Simulation summary

- LaAcI4 in P2/m: r2SCAN+rVV10 nearest neighbours (La–I) 3.25 Å, nearest neighbours (Ac–I) 3.31 Å
- potassium copper manganese chloride K2CuMnCl6 in #139: r2SCAN+U energy of formation -1.61 eV per atom
- YRuAl11 intermetallic in #12: r2SCAN states at the Fermi level 0.37 per eV per atom
- Li3AsO4·8H2O in #1: r2SCAN+rVV10 volume 8.5 Å³ per atom
- Zr4CoAl intermetallic in #124: r2SCAN electrons per atom (filled shells, Zr 4d) 3.1, band centre from the Fermi level (filled shells, Zr 4d) -1.38 eV, electrons per atom (filled shells, Co 3d) 7.9, band centre from the Fermi level (filled shells, Co 3d) -1.99 eV, electrons per atom (filled shells, Al 3p) 2.4, band centre from the Fermi level (filled shells, Al 3p) -2.05 eV
- Sc3Ni8Sn intermetallic in #156: r2SCAN states at the Fermi level per eV per atom of its element (Sc 3d) 0.41, states at the Fermi level per eV per atom of its element (Ni 3d) 0.60, states at the Fermi level per eV per atom of its element (Sn 5s) 0.055, states at the Fermi level per eV per atom of its element (Sn 5p) 0.52
- neodymium gold germanide NdAu2Ge2 in #139: r2SCAN elastic constant (C11) 155 GPa, elastic constant (C12) 57.8 GPa, elastic constant (C13) 90.2 GPa, elastic constant (C33) 158 GPa, elastic constant (C44) 44.9 GPa, elastic constant (C66) 22.2 GPa
- AlGaMgTe2Se2 in #1: r2SCAN+rVV10 hole mass (at 23° from [1−11]) 0.48 m_e, hole mass (at 21° from the normal to the bc plane) 2.1 m_e, hole mass (at 18° from [011]) 3.0 m_e
- La2MnNi9 in P4/mmm: r2SCAN volume 13.8 Å³ per atom
- WCoLaNaO6 in #4: r2SCAN+U field gradient Vzz (W) 10.3 ×10²¹ V/m², field gradient's asymmetry (W) 0.16
- CuSrBaGeSi2 in #69: r2SCAN resistivity times mean free path along worst axis 214 ×10⁻¹⁶ Ω m²
- indium titanium bromide In4Ti3Br12 in #8: r2SCAN+U+rVV10 electrons per atom (filled shells, In 5s) 1.9, band centre from the valence band top (filled shells, In 5s) -3.01 eV, electrons per atom (filled shells, In 5p) 0.8, electrons per atom (filled shells, Ti 3d) 2.6, band centre from the valence band top (filled shells, Ti 3d) -2.14 eV, electrons per atom (filled shells, Br 4p) 5.4